SiO2 on a Si(001) substrate (model #2), Si dangling bond (backed by three Si, a centre of the Pb family) near the interface, 1.2 Å into the Si from interface 2, total charge 0, reaction: Si-H + NH3 → Si-NH2 + H2 / r2SCAN + harmonic transition-state theory (remark: one path at one site in one model; the bonds that change differ from those named; only H's modes are counted; no tunnelling; not checked against measurements) / H/D KIE for the forward step at 125 °C: 6.0 / H/D KIE for the forward step at 400 °C: 2.9